First-principles data

| compound | symmetry | system | experiment | theory | computed band gap [eV] |
|---|---|---|---|---|---|
| Na | Pm-3n | (001) surface, 14.1 Å film | bulk Na (phase not stated): band gap = 0 eV (a metal, no gap) | r2SCAN | 0.00 |